Calculations on SnGe₄Si₇ (space group Cm, no. 8) (under biaxial strain of -1% in the (010) plane) with DFT (r2SCAN) yield an average volume per atom of 21.7 Å³ per atom.
Calculations on BaGeV₂O₈ (space group P3̄m1, no. 164) with DFT (r2SCAN) yield an average volume per atom of 15.1 Å³ per atom.